crystal, space group, method, average volume per atom [A^3/atom]
ZnNiSi2O6, C2/c, HSE06 hybrid DFT, 10.9
tetragonal Zr2Sb, "I4/mmm, #139", r2SCAN meta-GGA, 22.7